compound, symmetry, case, theory, strain normal to the (0001) plane [%]
Sc2Ge2Te5, P-3m1, (0001) in-plane biaxial strain of -1%, rev-vdW-DF2, 0.702
2H-tin disulfide, -, (0001) in-plane biaxial strain of -1.6%, PBE+D3(BJ), 1.329
Sn2Sb2Te5, R3m, +2% biaxial strain in the (0001) plane, r²SCAN+rVV10, -2.154
LaY, R3m, -0.5% biaxial strain in the (0001) plane, r²SCAN, 0.196